Simulation summary

BLYP predicts that a (110)-oriented Y2IrNi surface [Fm-3m, #225] (7.1 Å film) has a work function of 2.55 eV.

HSEsol predicts that a (110)-oriented YPtPdIn surface [F-43m, #216] (9.5 Å film) has a work function of 3.64 eV.

optB86b-vdW+SOC predicts that a (111) film of Ti3Ga (about 9 Å thick, with Al for the outermost Ga) has a work function of 4.60 eV.

GAM gives a sheet of Zr2VS4Te2 [Cm] (2 layers) a work function of 5.32 eV.

TM gives a (101)-oriented Mg4Pd5Bi surface [P4/mmm, #123] (9.5 Å film) a work function of 3.83 eV.

TM predicts that a (110) film of PdCd (about 11 Å thick) has a work function of 4.22 eV.

r2SCAN predicts that the (0001) surface of MoRu2 [P63/mmc] (13.0 Å film) has a work function of 4.57 eV.

PBEsol gives a (110)-oriented slab of MoNi2Zn (about 7 Å thick, with W for the outermost Mo) a work function of 4.64 eV.

optPBE-vdW gives a (110)-oriented Ti2Ru3Ga surface [P4/mmm, #123] (8.6 Å film) a work function of 4.72 eV.

HSE06 predicts that a (010)-oriented ZrMoSi surface [Pnma, #62] (7.0 Å film) has a work function of 3.83 eV.

SOGGA gives a (110)-oriented LaAuCuGa2 surface [P4/nmm, #129] (4.3 Å film) a work function of 3.87 eV.

PBEsol predicts that a (100)-oriented EuAu2Ge2 surface [I4/mmm, #139] (8.8 Å film) has a work function of 4.24 eV.

r2SCAN predicts that the (110) surface of VRhSb [F-43m] (6.4 Å film) has a work function of 4.51 eV.

PBEsol+D3(BJ) gives the (001) surface of MgBi2O6 [P42/mnm] (9.8 Å film) a work function of 6.62 eV.

r2SCAN gives the (100) surface of BaAg2BSe4 [I-42m] (10.2 Å film) a work function of 5.25 eV.

r²SCAN+SOC gives a (100)-oriented LaMn2SiN surface [Cmcm, #63] (3.8 Å film) (remark: not the ground state; doubtful) a work function of 3.08 eV.